{"formula": "Nb2V4O9", "sg": "P-3c1", "case": "temperature: 300, grain: 50", "xc": "r²SCAN+U", "relative weight of four-phonon processes in the scattering of heat-conducting phonons at room temperature (r2SCAN+U Boltzmann transport) [%]": 5.2, "phonon mean free path at 50% cumulative lattice thermal conductivity at room temperature (BTE, r2SCAN+U) [nm]": 54.5, "ratio of polycrystalline (50 nm grains) to single-crystal lattice thermal conductivity at room temperature in r2SCAN+U [%]": 48}
{"formula": "AgAlSeS", "sg": "Cc", "xc": "a thermal average over PBEsol's bands (fitted to HSE06's, with spin-orbit coupling)", "hole transport effective mass m*_σ from HSE06 bands [m0]": 1.276}
{"formula": "MgAlAsSe", "sg": "Pmm2", "case": "temperature: 300", "xc": "HSE06", "phonon thermal conductivity in the direction of highest conductivity at room temperature from HSE06 Boltzmann transport calculations [W/m·K]": 23.19, "directionally averaged lattice thermal conductivity κ_L of the isotopically pure crystal at room temperature from the HSE06 phonon BTE [W/m·K]": 18.01, "HSE06-BTE ratio of four-phonon to total scattering for heat-conducting modes at room temperature [%]": 13.6, "phonon mean free path at 50% cumulative lattice thermal conductivity at room temperature (BTE, HSE06) [nm]": 125.6, "κ_ph(300 K) along a from HSE06 Boltzmann transport calculations [W/m·K]": 23.19, "phononic thermal conductivity κ_ph parallel to the crystallographic b axis at room temperature from the BTE at the HSE06 level [W/m·K]": 12.42}
{"formula": "HoScB4", "sg": "P6/mmm", "xc": "r2SCAN", "volume per atom [Å3/atom]": 10.9}
{"formula": "Li2SrCa2Ge2Te4Se2", "sg": "R-3m", "xc": "r²SCAN+rVV10", "formation energy per atom [eV per atom]": -1.24}
{"formula": "Sr4ZnSi7", "sg": "P3m1", "xc": "r2SCAN", "calculated energy band gap [eV]": 0.00}
{"formula": "CaAlSiO3N", "sg": "Pnma", "xc": "r2SCAN", "calculated min. direct gap [eV]": 4.02}
{"formula": "LiAs3O8", "sg": "Cmmm", "xc": "r2SCAN", "density ρ [g/cm³]": 5.47, "energy above the convex hull of competing phases [meV per atom]": 76, "cohesive energy of the solid [eV per atom]": 4.09}
{"formula": "FeCoNi2", "sg": "Pmmn", "xc": "PBEsol", "mean spin polarisation of the phonon-limited current [%]": 84, "largest phonon-limited transport spin polarisation along any direction [%]": 89, "magnitude of the mean phonon-limited current spin polarization [%]": 84, "phonon-limited electrical resistivity at room temperature in the lowest-resistivity direction [μΩ-cm]": 2.33}
{"formula": "In2TeO6", "sg": "P42/mnm", "case": "temperature: 300", "xc": "r2SCAN", "r2SCAN BTE lattice thermal conductivity along c at room temperature [W/m·K]": 20.99}
{"formula": "Ba2PbInO6", "sg": "C2/m", "xc": "r²SCAN+rVV10", "calculated energy band gap [eV]": 0.00}
{"formula": "Li2O2", "sg": "P42/mnm", "xc": "r2SCAN", "formation energy per atom [eV per atom]": -1.48, "expt.": "Li2O2 (P63/mmc): formation enthalpy -151.2 kcal/mol (298 K)"}
{"formula": "Ir2AlGe2", "sg": "P3m1", "xc": "r²SCAN+rVV10", "volume per atom [Å3/atom]": 15.6}
{"formula": "Ga6GeAs4TeSe4", "sg": "P1", "case": "wavelength: 580, thickness: 500, diameter: 5, bias: 0, gap: HSE06, bands: semilocal", "xc": "a photodiode's simulation (drift-diffusion, with HSE06's gap and AMSET on r²SCAN's bands)", "photodiode 3 dB bandwidth [GHz]": 42.22, "QE at 580 nm [%]": 99, "product of 3 dB bandwidth and QE [GHz]": 41.59, "saturation photocurrent density [A/cm²]": 6880.9}
{"formula": "Ca2Ga3Si3O12F", "sg": "P21/m", "xc": "r2SCAN", "electron effective mass for density of states calculations [m0]": 0.45, "hole DOS mass [m0]": 5.86, "minimum CB to CB+1 separation ΔE_min around the CBM [eV]": 1.44, "minimum directional electron effective mass [m0]": 0.44, "m*_e along the heaviest axis [m0]": 0.49, "splitting between the spin-up and spin-down conduction band minima [eV]": 0.00}
{"formula": "Al2SiO4F2", "sg": "P42/mnm", "xc": "r2SCAN", "magnetization M [μB/atom]": 0.00}
{"formula": "NaZnSb", "sg": "P4/nmm", "xc": "r2SCAN", "G [GPa]": 15, "Young's modulus E [GPa]": 39}
{"formula": "NpTa3B4O16", "sg": "C222", "xc": "r2SCAN", "remark": "the magnetic order is undecided", "maximum local moment m_max [μB]": 1.80, "magnetization [T]": 0.11, "energy of the lowest non-ferromagnetic order relative to the ferromagnetic state [meV per magnetic atom]": 0.0}
{"formula": "CuSbTe2", "sg": "Pnma", "xc": "HSE06+D3", "volume per atom [Å3/atom]": 27.1}
{"formula": "Zn3SiO5", "sg": "P21", "xc": "r2SCAN", "bulk modulus [GPa]": 108}
{"formula": "MoSiN4", "sg": "P-6m2", "xc": "HSE06", "valence-band N_v*K* at the HSE06 level": 1.0, "HSE06 hole effective mass along the lightest direction [m0]": 0.49, "HSE06-calculated hole mass m_h along the highest-mass direction [m0]": 0.60, "smallest HSE06-calculated vertical energy distance from the hole band to the next band near the VB edge [eV]": 1.51, "assured N_v*K* for holes (HSE06)": 0.9, "assured HSE06 hole DOS effective mass [m0]": 0.50}
{"formula": "LuBiO3", "sg": "R3c", "xc": "Boltzmann equation in r²SCAN", "fractional contribution of intermode tunnelling to κ_ph at room temperature from the phonon Boltzmann equation in r2SCAN [%]": 11.00, "κ_L,max/κ_L,min at room temperature (r2SCAN, BTE)": 1.01, "lattice contribution to the thermal conductivity along the least conducting axis at room temperature, calculated by solving the BTE with the r²SCAN functional [W/m·K]": 3.46, "mean fractional phonon linewidth at room temperature from r²SCAN Boltzmann transport calculations [%]": 4.10, "average κ_L (r2SCAN, 300 K) [W/m·K]": 3.47}
{"formula": "Li2Rh3As", "sg": "P-3m1", "xc": "PBEsol", "resistivity of a square wire of width 8 nm at room temperature [μΩ-cm]": 19.6}
{"formula": "VW6O12", "sg": "R-3", "xc": "r2SCAN", "maximum local moment m_max [μB]": 1.86, "magnetization [T]": 0.00, "energy of the lowest non-ferromagnetic order relative to the ferromagnetic state [meV per magnetic atom]": -10}